Computed values

Compound	Theory	Largest Si-I bond distance [angstrom]
gaseous SiI3OCH(CH3)2	PBE0-D3(BJ)	2.44